Ag3Si (space group Pmm2, #25)
functional: DFT-PBEsol
K0: 118 GPa